Computed values

Formula & Space group & Theory & Result & experiment \\
\hline
CdZnSe$_{2}$ & P3m1 & r²SCAN & theoretical density 5.42 g/cm³; energy above the lowest-energy combination of other phases 30 meV per atom; atomization energy per atom 2.68 eV per atom & - \\
CaIr$_{4}$Sn$_{2}$Sb$_{10}$ & P1 & r²SCAN & theoretical density 9.15 g/cm³; energy above the lowest-energy combination of other phases 4 meV per atom; atomization energy per atom 4.14 eV per atom & - \\
CdB4N4 & P-6m2 & r2SCAN+rVV10 & theoretical density 3.57 g/cm³; energy above the lowest-energy combination of other phases 39 meV per atom; atomization energy per atom 6.29 eV per atom; electronic DOS g(E$_{F}$) 0.04 per eV per atom & - \\
SbAsTe$_{3}$ & C2/m & r2SCAN+rVV10 & theoretical density 6.10 g/cm³; energy above the lowest-energy combination of other phases 18 meV per atom; atomization energy per atom 2.70 eV per atom & - \\
MgCo$_{2}$MnO$_{6}$ & R3 & r2SCAN+U & theoretical density 5.37 g/cm³ & - \\
MgAgP & P$\bar{4}$3m & r²SCAN & theoretical density 4.99 g/cm³; energy above the lowest-energy combination of other phases 154 meV per atom; atomization energy per atom 2.98 eV per atom & - \\
monoclinic Tl₃TmF₆ & No. 14 & r2SCAN+rVV10 & theoretical density 7.63 g/cm³; energy above the lowest-energy combination of other phases 55 meV per atom & - \\
chalcopyrite BeSiAs2 & I-42d & r²SCAN & theoretical density 4.10 g/cm³; energy above the lowest-energy combination of other phases -118 meV per atom & - \\
BeO & F-43m & r²SCAN & theoretical density 3.04 g/cm³; energy above the lowest-energy combination of other phases 7 meV per atom; atomization energy per atom 6.29 eV per atom & BeO (P63mc): cohesive energy 1175 kJ/mol (atomization energy of the solid, per formula unit); BeO (bromellite, P63mc): density 3.017 g/cm³ (single crystal, natural crystals, about 98% BeO) \\
Ge$_{4}$Si$_{5}$O$_{18}$ & C2 & r²SCAN & theoretical density 3.39 g/cm³; energy above the lowest-energy combination of other phases 30 meV per atom; atomization energy per atom 5.79 eV per atom & - \\
SrSn$_{4}$ & Cmcm & r²SCAN & theoretical density 6.44 g/cm³; energy above the lowest-energy combination of other phases 69 meV per atom; atomization energy per atom 3.26 eV per atom; electronic DOS g(E$_{F}$) 0.46 per eV per atom & - \\
DyZrNS2 & C2/m & r²SCAN & theoretical density 5.64 g/cm³; energy above the lowest-energy combination of other phases 52 meV per atom & - \\
BaBi3O4SeI & P4/nmm & r²SCAN & theoretical density 7.89 g/cm³; energy above the lowest-energy combination of other phases 39 meV per atom; atomization energy per atom 3.88 eV per atom & - \\
Fe7Sn & Im-3m & r²SCAN & theoretical density 8.25 g/cm³; energy above the lowest-energy combination of other phases 73 meV per atom; atomization energy per atom 4.42 eV per atom; electronic DOS g(E$_{F}$) 0.47 per eV per atom & - \\
Li2NbSbO6 & R3 & r²SCAN & theoretical density 5.18 g/cm³; atomization energy per atom 5.23 eV per atom & - \\
Cu4Co3AlO8 & P2/m & r2SCAN+U & theoretical density 6.17 g/cm³; energy above the lowest-energy combination of other phases -4 meV per atom & - \\
Na$_{2}$AlTaO$_{5}$ & Cc & r²SCAN & theoretical density 5.14 g/cm³; energy above the lowest-energy combination of other phases 20 meV per atom; atomization energy per atom 5.94 eV per atom & - \\
1T-Li$_{2}$NiO$_{2}$ & - & r2SCAN+U & theoretical density 4.18 g/cm³; energy above the lowest-energy combination of other phases 0 meV per atom & - \\
LiMg4Au3Al4O12 & C2/m & r2SCAN+rVV10 & theoretical density 6.93 g/cm³; energy above the lowest-energy combination of other phases 58 meV per atom; atomization energy per atom 5.43 eV per atom & - \\
CaAg5 & F-43m & GGA-PBEsol & theoretical density 8.34 g/cm³; energy above the lowest-energy combination of other phases 15 meV per atom; electronic DOS g(E$_{F}$) 0.40 per eV per atom & - \\
PbSn$_{2}$Te$_{3}$ & Cmc2$_{1}$ & r2SCAN+rVV10 & theoretical density 6.97 g/cm³; energy above the lowest-energy combination of other phases 33 meV per atom; atomization energy per atom 3.24 eV per atom & - \\
TaGaSi & Cmcm & r2SCAN+D4 & theoretical density 10.21 g/cm³; energy above the lowest-energy combination of other phases 34 meV per atom; electronic DOS g(E$_{F}$) 0.21 per eV per atom & - \\
ThRu$_{4}$As$_{10}$P$_{2}$ & C2/m & r²SCAN & theoretical density 7.94 g/cm³; energy above the lowest-energy combination of other phases 18 meV per atom; atomization energy per atom 4.49 eV per atom & - \\
HfTiN$_{2}$ & R$\bar{3}$m & GGA-PBEsol & theoretical density 10.15 g/cm³; energy above the lowest-energy combination of other phases 37 meV per atom; electronic DOS g(E$_{F}$) 0.39 per eV per atom & - \\
GaNbN$_{2}$ & P6$_{3}$/mmc & GGA-PBEsol & theoretical density 7.99 g/cm³; energy above the lowest-energy combination of other phases 246 meV per atom & - \\
Sr$_{2}$Ti$_{2}$O$_{5}$ & P4/mmm & r2SCAN+U & theoretical density 4.87 g/cm³; energy above the lowest-energy combination of other phases 37 meV per atom; electronic DOS g(E$_{F}$) 0.12 per eV per atom & - \\
SrPbHg$_{6}$Ti$_{8}$O$_{24}$ & R$\bar{3}$ & r²SCAN & theoretical density 8.07 g/cm³; energy above the lowest-energy combination of other phases 44 meV per atom; atomization energy per atom 5.14 eV per atom & - \\
BeTa$_{2}$SiO$_{8}$ & I$\bar{4}$m2 & r²SCAN & theoretical density 7.43 g/cm³; energy above the lowest-energy combination of other phases 55 meV per atom; atomization energy per atom 6.93 eV per atom & - \\
Cu3Si & Pm-3m & GGA-PBEsol & theoretical density 7.87 g/cm³; energy above the lowest-energy combination of other phases 22 meV per atom; electronic DOS g(E$_{F}$) 0.29 per eV per atom & - \\
indium tungstate (In$_{2}$W$_{3}$O$_{12}$) & Pbcn & r²SCAN & theoretical density 5.08 g/cm³; energy above the lowest-energy combination of other phases 9 meV per atom; atomization energy per atom 5.86 eV per atom & - \\
Ni$_{5}$MnTi$_{2}$O$_{12}$ & R3 & r2SCAN+U & theoretical density 5.44 g/cm³; energy above the lowest-energy combination of other phases 23 meV per atom & - \\
Na$_{2}$SnGeI$_{3}$Br$_{3}$ & R3 & r2SCAN+rVV10 & theoretical density 4.19 g/cm³; energy above the lowest-energy combination of other phases 68 meV per atom; atomization energy per atom 2.81 eV per atom & - \\